DFT results

freestanding ZrO$_2$ membrane with (101) faces and 6 cation layers, derived from the tetragonal P42/nmc polymorph, indexed on a 3.6 × 3.6 × 5.2 Å cell, with 2 H2O taken up on each face, doped with 1 Sr for Zr and 1 O vacancy per 45 Å² cell, dopants in the second cation layer by LDA on r²SCAN+rVV10 geometries (remark: the same calculation in r2SCAN+rVV10 missed its lab check; includes a lasting rearrangement of the host; includes a rearrangement of a face with the dopants in the middle) → energy of segregation from the centre of the film (negative if favourable) -0.824 eV per Sr